DFT results

Calculations on VMo3 (Immm) with PET-MAD-S 1.6 (machine-learned potential) yield a shear modulus (Hill average) of 92.26 GPa, a Young's modulus (Hill average) of 237.5 GPa, a Poisson's ratio (Hill average) of 0.287, a longitudinal speed of sound in a polycrystal of 5.755 km/s, a transverse speed of sound in a polycrystal of 3.144 km/s and an elastic Debye temperature of 422.6 K.
Calculations on Sn_In (site 3 of 4) in ScIn₄AlN₆ (P3m1) (on 1 of 16 sublattice sites) with r2SCAN yield a lattice constant a of 3.466 Å, a lattice constant c of 16.80 Å, a mean distance from the doped site to its 4 nearest neighbours of 2.085 Å and a change in volume per atom of 0.287 %.
Calculations on a (110) film of MgY₂Au (~8 Å thick, outermost Au replaced by Hg) with r2SCAN yield a work function of 3.9 eV.
With r2SCAN, we obtain for Co_Pt (next to 8 Cu and 4 Pt) in Pt₅PdCu₆ (P2/m) (on 1 of 10 sublattice sites) (remark: doubtful: it includes the strain energy of another functional's geometry) a substitution energy of 0.7 eV.
With HSE06, we obtain for the (11-20) surface of Co2NiAl3 (P3m1) (6.7 Å film) a density of states within about 0.2 eV of the Fermi level of 0.243 states/eV per atom, a spin polarisation near the Fermi level of -10.79 % and a largest spin moment on one atom of 1.992 μB.
With HSE06+D3(BJ), we obtain for Sb_In in Bi2Te3-type In₂Te₃ (R-3m) (on 1 of 14 sublattice sites) a density of states within about 0.4 eV of the Fermi level of 0.159 states/eV per atom.
Calculations on Nb substituting for V in BaHfV2O8 (P-3m1) (1 in 6) with r2SCAN (remark: doubtful) yield a substitution energy of -0.4 eV.
With B3LYP, we obtain for wurtz-stannite Ag₂CdSiS₄ a bulk modulus of 51 GPa.
Calculations on a (11-20) slab of Ga₃Al₂P₂Sb₃ (R3m) (slab thickness = 8.3 Å) with vdW-DF2 yield a calculated band gap of 0.9 eV.
Calculations on BaSrIn4O8 (Pm) with LDA yield a hole mass (harmonic mean over directions) of 1.441 m_e.
With mTASK, we obtain for neutral Nb_In in HfNbIn (I4mm) (27 atoms/cell) a density of states within about 0.4 eV of the Fermi level of 0.715 states/eV per atom.
With PBEsol, we obtain for a (101) slab of Hf₂Co₂Au (P4/mbm) (slab thickness = 10.2 Å) a work function of 3.8 eV.
With r2SCAN, we obtain for Dy2Pd2Cd (P4/mbm) (remark: doubtful: the cell isn't fully relaxed) a net moment of 1.9 μB/atom.
Calculations on TiNbMnRu (F-43m) with OFR2 yield a calculated band gap of 0.0 eV.
Calculations on Pb₃O₄ (P2₁/c) with rev-vdW-DF2 yield an energy of formation of -1.1 eV/atom. Measurements on Pb3O4 (P42/mbc) find a formation enthalpy of -718.4 kJ/mol (298.15 K).
Calculations on Hf₅Zr₃C₈ (P3m1) with r2SCAN yield a lattice constant a of 3.333 Å and a lattice constant c of 21.07 Å.
Calculations on a sheet of Be₂H₃BO₅ (P1) (layer count 3) with rVV10 (remark: doubtful) yield a work function of 2.9 eV.
With PBEsol, we obtain for a (100) slab of Y₄SiAs₂Se (I-4m2) (slab thickness = 11.5 Å) a density of states within about 0.2 eV of the Fermi level of 0.196 states/eV per atom.
Calculations on the (100) surface of LaHfNbN3 (P21/m) (11.1 Å film) with r2SCAN yield a density of states within about 0.2 eV of the Fermi level of 0.394 states/eV per atom.
Calculations on ZrIr2Zn (Fm-3m) with PBEsol yield a density of states within about 0.2 eV of the Fermi level of 0.118 states/eV per atom.
With WC, we obtain for neutral Oᵢ in Ti₂PtAl₃ (Imma) (24 atoms/cell) a density of states within about 0.4 eV of the Fermi level of 0.653 states/eV per atom.
Calculations on Ti substituting for Zn in Cu2ZnSnS4 (I-4) (1 in 5) with r2SCAN yield a lattice constant a of 5.411 Å, a lattice constant c of 10.94 Å, a mean distance from the doped site to its 4 nearest neighbours of 2.318 Å and a change in volume per atom of 1.008 %.
Calculations on a (010) film of NbPd₂ (~10 Å thick) with PBEsol yield a lattice constant a of 2.801 Å, a lattice constant b of 8.349 Å, a mean distance to the nearest neighbour of 2.726 Å and a height between the outermost atoms of 7.857 Å.
With MACE-MPA-0 (machine-learned potential), we obtain for a (100) slab of Fe₅Ga (C2/m) (slab thickness = 10.4 Å) a surface energy of 2.5 J/m2.